Calculated properties

a parallel bilayer of PtS2 on H-MoTe2 in AbA AbC stacking, sites lettered from the bottom, anions in capitals, strained to a common lattice by HSE06-D3(BJ) on r2SCAN+rVV10 geometries (remark: not checked against measurements; sensitive to the layer spacing, which this method didn't relax) => energy with respect to AbA BcA stacking 197.48 meV per unit cell
parallel bilayer of SnS2 on H-MoTe2 in AbA AbC stacking, stacking listed bottom to top, anions in uppercase, layers strained to a common in-plane lattice constant by optB86b-vdW (remark: not checked against measurements; rough, as the gap is nearly or fully closed; sensitive to the choice of valence shells) => energy with respect to AbA BcA stacking 93.48 meV per unit cell, vertical separation between the closest atomic planes of neighboring layers 3.841 angstrom